Calculated properties

[DFT-r2SCAN] boron subarsenide (B6As): magnetic moment = 0.00 μB/atom
[r²SCAN+rVV10] hexagonal AlHTe (space group P63/mmc): magnetic moment = 0.00 μB/atom